ScS [P63/mmc] by PET-OMAD-S (machine-learned potential) -> C44 86.63 GPa, Poisson's ratio from the Hill-averaged bulk and shear moduli 0.262, polycrystalline P-wave velocity 6.804 km s⁻¹, aggregate shear-wave velocity VS 3.864 km s⁻¹, Debye temperature (elastic) 493.9 K
tetragonal LaScInN3 [I4mm] by PET-MAD-S 1.6 (machine-learned potential) -> C44 62.57 GPa, Poisson's ratio from the Hill-averaged bulk and shear moduli 0.283, polycrystalline P-wave velocity 5.901 km s⁻¹, aggregate shear-wave velocity VS 3.245 km s⁻¹, Debye temperature (elastic) 441.9 K
hexagonal NbMoRuC [P-6m2] by PET-MAD-S 1.6 (machine-learned potential) -> C44 64.30 GPa, Poisson's ratio from the Hill-averaged bulk and shear moduli 0.324, polycrystalline P-wave velocity 6.487 km s⁻¹, aggregate shear-wave velocity VS 3.309 km s⁻¹, Debye temperature (elastic) 466.3 K
B2 ZrRu by LAK -> C44 72.23 GPa, Poisson's ratio from the Hill-averaged bulk and shear moduli 0.277, polycrystalline P-wave velocity 5.806 km s⁻¹, aggregate shear-wave velocity VS 3.224 km s⁻¹, Debye temperature (elastic) 406.8 K